- YVO3 [Imma], -1% uniaxial strain along [010]: PBEsol unit-cell parameter a 5.373 angstrom, unit cell dimension b 7.606 angstrom, lattice constant c 5.377 angstrom, D_calc 5.678 g/cm^3, ⟨d_NN⟩ 2.017 angstrom, shortest O–X distance (X in the first shell) 1.962 angstrom